Computed values

## In2AsBi [I-42d]
r²SCAN results
ΔE_f: -0.22 eV atom⁻¹

## MgCd2Sn2Se5 [R-3m], R-3m order with 20% unlike pairs
PET-OMAD-S (machine-learned potential) results
bulk modulus B_0: 59 GPa

## ZnCdNbN3 [Cm]
GGA-PBEsol results
average electron effective mass: 1.14 m₀

## Os2Fe4GaSn [Amm2], +1.2% biaxial strain in the (010) plane
LAK results
average DOS within approximately ±0.2 eV of the Fermi level: 0.416 states/eV per atom
spin polarisation in the vicinity of the Fermi level: -24.30 %
highest spin moment of any atom: 2.930 μB

## CeNiSi [P6_3/mmc], on the lattice of CeNiGe
HSE06 results
calculated minimum direct band gap: 0.579 eV
highest spin moment of any atom: 0.000 μB

## rhombohedral S, at 1 GPa
r²SCAN+D3(BJ) results
remark: doubtful
average electron effective mass: 0.83 m₀

## TlGeSbBr6 [P312]
rSCAN results
V/N: 36.3 Å³/atom

## CsKGe2As2 [P3m1]
PET-OMat-S+D3(BJ) (machine-learned potential) results
V/N: 28.7 Å³/atom

## Pt3Mg [I4/mmm]
SCAN results
average DOS within approximately ±0.2 eV of the Fermi level: 1.130 states/eV per atom
average band velocity magnitude at E_F: 2.591 10⁵ m/s

## MgCdGe [F-43m]
LDA results
remark: without LO-TO splitting
highest Γ-point phonon frequency: 213 1/cm

## V2Rh3 [I4/mmm]
MACE-MPA-0 (machine-learned potential) results
c44: 97.45 GPa
Poisson's ratio (Hill): 0.315
longitudinal sound velocity v_l (polycrystalline): 5.728 km/s
polycrystalline shear wave velocity: 2.978 km/s
Debye temperature from elastic constants: 414.1 K

## Cr2C [Pnnm]
r²SCAN-L results
calculated bandgap energy: 0.00 eV

## NaSr2Fe2N3 [Cc]
r²SCAN results
calculated bandgap energy: 0.87 eV

## TaPd [P4/nmm], -2% uniaxial strain along [100]
PET-OMat-S (machine-learned potential) results
V/N: 16.7 Å³/atom

## Cu3BrI2 [Imm2]
GGA-PBEsol results
V/N: 24.7 Å³/atom

## HfNbAg [I4mm]
GGA-PBEsol results
ΔE_f: 0.05 eV atom⁻¹

## Sn2Si2CGe3 [Cmm2]
SOGGA results
average DOS within approximately ±0.2 eV of the Fermi level: 0.232 states/eV per atom

## Rb5RhSO2 [P4/mmm]
HSE06 results
highest spin moment of any atom: 1.484 μB

## ordered LaP0.8Sb0.2 [R-3m]
vdW-DF2 results
remark: doubtful: it includes the strain energy of another functional's geometry
ΔE_f: -1.56 eV atom⁻¹

## Ba2CdSeO6 [Fm-3m]
TASK results
average electron effective mass: 0.25 m₀

## Na2HgMnCl6 [R3], spins alternating (10-11) planes
v2-sregTM results
net spin moment: 0.00 μB per atom

## 3R β-CuCNS [R3m]
HSE06 results
calculated bandgap energy: 3.42 eV
experiment: optical gap 3.6 eV (β, p-type, absorption edge at 345 nm, diffuse reflectance)

## Sn3Cd3SSe5 [P3m1], on the lattice of Pb3Cd3SSe5
r²SCAN results
average electron effective mass: 0.25 m₀

## YScSe [P4/nmm]
MACE-MPA-0 (machine-learned potential) results
V/N: 22.0 Å³/atom

## La2NiVO6 [R-3]
LDA results
average DOS within approximately ±0.2 eV of the Fermi level: 0.495 states/eV per atom
spin polarisation in the vicinity of the Fermi level: -98.30 %
highest spin moment of any atom: 1.284 μB

## RuO4 [I-42m]
PET-OMat-S+D3(BJ) (machine-learned potential) results
bulk modulus B_0: 12 GPa

## FeCo2NiPd [P1]
GGA-PBEsol results
net spin moment: 1.38 μB per atom

## AsOF [P2_1], -0.5% biaxial strain in the (010) plane
HSE12 results
calculated minimum direct band gap: 6.033 eV

## Al6Pd5Ni [Immm]
PET-OMat-S (machine-learned potential) results
ΔE_f: -0.82 eV atom⁻¹

## RuCo2NiAl4 [P4/mmm], +2.4% biaxial strain in the (100) plane
r²SCAN results
net spin moment: 0.12 μB per atom

## Mo4Al2CN [P-31m]
PET-OMat-S (machine-learned potential) results
bulk modulus B_0: 209 GPa

## Sc5HfN5 [C2/m], at 3 GPa
MACE-MPA-0 (machine-learned potential) results
V/N: 12.4 Å³/atom